Ca$_{2}$WO$_{5}$ in C2, scandium atom occupying a calcium lattice site, 1/8 substitution
functional: r2SCAN+D3(BJ)-ATM
remark: doubtful
calculated maximum gap around the Fermi energy: 3.004 eV

RbK2LaBr6 in R3
functional: HSE06
calculated maximum gap around the Fermi energy: 5.887 eV
calculated E$_{gap}$ (HOMO-LUMO): 5.887 eV

Cd$_{6}$SSe$_{3}$Te$_{2}$ in Pm
functional: DD-r2SCANH
calculated maximum gap around the Fermi energy: 1.232 eV
calculated E$_{gap}$ (HOMO-LUMO): 1.232 eV

Al$_{7}$P$_{4}$Sb$_{3}$ in R3, neutral vacancy on the antimony sublattice, simulation box of 42 atoms
functional: HSE06
calculated maximum gap around the Fermi energy: 0.652 eV
calculated E$_{gap}$ (HOMO-LUMO): 0.566 eV
net magnetic moment of the simulation cell (spin only): 1 Bohr magnetons
maximum site-projected spin moment: 0.114 Bohr magnetons

Zn$_{2}$Sn$_{2}$PAs$_{3}$ in C2
functional: HSE06
calculated maximum gap around the Fermi energy: 0.910 eV
calculated E$_{gap}$ (HOMO-LUMO): 0.910 eV

wurtzstannite Cu2ZnGeS4, Br replacing S (site 2 of 3), site fraction 1/16
functional: HSE06
calculated maximum gap around the Fermi energy: 0.831 eV
calculated E$_{gap}$ (HOMO-LUMO): 0.831 eV
net magnetic moment of the simulation cell (spin only): 1 Bohr magnetons
maximum site-projected spin moment: 0.222 Bohr magnetons
measured: undoped Cu2ZnGeS4 (wurtz-stannite, Pmn21): band gap = 2.25 eV (direct)

MgBi4O8 in P1, As substituting for Bi (site 3 of 4), 1 in 8
functional: HSE06
remark: doubtful
calculated maximum gap around the Fermi energy: 2.085 eV

Pb6SSeTe4 in P1
functional: r2SCAN
calculated maximum gap around the Fermi energy: 0.957 eV
calculated E$_{gap}$ (HOMO-LUMO): 0.957 eV

Cu$_{2}$HgSiS$_{4}$ in Pmn2$_{1}$, selenium atom occupying a mercury lattice site, 1/4 substitution
functional: r2SCAN+D3(BJ)-ATM+SOC
calculated maximum gap around the Fermi energy: 0.643 eV
calculated E$_{gap}$ (HOMO-LUMO): 0.000 eV

AlSb in F-43m, Nb substituting for Al, 1 in 16
functional: LDA
remark: doubtful
calculated maximum gap around the Fermi energy: 0.473 eV
measured: undoped AlSb (F-43m): band gap = 1.6 eV (300 K)

MgCdZnO$_{3}$ in P2/m, neutral magnesium on the zinc site (site 1 of 2), simulation box of 24 atoms
functional: PBEsol
calculated maximum gap around the Fermi energy: 0.571 eV
calculated E$_{gap}$ (HOMO-LUMO): 0.571 eV

Ag2In2S3Te in C2, As substituting for Te, 12.5% As
functional: HISS
remark: doubtful
calculated maximum gap around the Fermi energy: 1.112 eV
calculated E$_{gap}$ (HOMO-LUMO): 1.112 eV

GeSi$_{11}$ in R3, neutral silicon on the germanium site, simulation box of 48 atoms
functional: evGW0@r2SCAN
calculated maximum gap around the Fermi energy: 0.954 eV
calculated E$_{gap}$ (HOMO-LUMO): 0.954 eV

VOF in Pnma
functional: HISS
calculated maximum gap around the Fermi energy: 4.505 eV
calculated E$_{gap}$ (HOMO-LUMO): 4.505 eV
maximum site-projected spin moment: 1.702 Bohr magnetons

Na$_{2}$MnSnSe$_{4}$ in I$\bar{4}$, neutral vacancy on the tin sublattice, simulation box of 32 atoms
functional: DD-r2SCANH
calculated maximum gap around the Fermi energy: 1.175 eV
net magnetic moment of the simulation cell (spin only): 0.000 Bohr magnetons
maximum site-projected spin moment: 4.108 Bohr magnetons

Ba3SiO5 in P-43m
functional: HSE06
calculated maximum gap around the Fermi energy: 4.426 eV
calculated E$_{gap}$ (HOMO-LUMO): 4.426 eV